DFT results

We ran r2SCAN on CuHf₄Ir₃ in I4/mmm and found that its states at the Fermi level per eV per atom of its element (Hf 5d) is 0.52, its states at the Fermi level per eV per atom of its element (Ir 5d) is 0.47 and its states at the Fermi level per eV per atom of its element (Cu 3d) is 0.043.
We ran r2SCAN on AlCoCu₂Sc₄ in R-3m and found that its mean Bader basin volume (Sc) is 11.7 Å³, its mean Bader basin volume (Co) is 23.6 Å³, its mean Bader basin volume (Cu) is 21.8 Å³ and its mean Bader basin volume (Al) is 24.0 Å³.
When La2Rh4GaSb3 in P-4m2 is calculated with r2SCAN, the plasma frequency is 3.40 eV, the rms Fermi velocity is 4.02 ×10⁵ m/s, the resistivity times mean free path is 18.2 ×10⁻¹⁶ Ω m², the lowest plasma frequency is 2.08 eV, the highest plasma frequency is 3.90 eV and the resistivity times mean free path along best axis is 13.9 ×10⁻¹⁶ Ω m².
We ran r2SCAN+rVV10 shifted to the HSE06 gap on C26H32N4O8Zn in P-1 and found that its onset of direct absorption at 1 per μm is 3.74 eV, its theoretical onset above band gap is 0.39 eV, its onset of direct absorption at 10 per μm is 4.54 eV, its direct absorption at 589 nm is 0.00 per μm and its efficiency of an ideal solar cell 0.5 μm thick by direct absorption is 0.6 %.